First-principles data

the RhTaGe(010) surface in Pnma, no. 62 (7.7 Å film) was studied in GGA-PBEsol, where its E_surf equals 2.6 J/m2.
Within GGA-PBEsol, the Al₂Hf₆N(111) surface in Fm3̄m, no. 225 (5.0 Å film) is found to have an E_surf of 2.0 J/m2.